amorphous SiO2 surface at a coverage of 4.1 OH per nm², N atom (in C12H31MoN4; bonded to 2 C and Mo) of reacted Mo(NtBu)2(NMe2)2 (turned into C12H31MoN4 (with H from the slab, on O)), surface coverage 0.34 nm⁻² / PBEsol ΔSCF on r2SCAN+rVV10 geometries (remark: its lab check passed, but had no case like this; one small patch, and a learned potential made the glass; the surface is metastable, as it has a lower form; other products may be lower) / N 1s core-electron binding energy (CEBE) from the adsorbate-free substrate's vacuum level on a scale anchored to one measured line: 403.21 eV